Within r²SCAN, tetragonal lanthanum cobalt silicide (LaCoSi) [P4/nmm] is found to have a net magnetic moment μ of 0.00 μB/atom.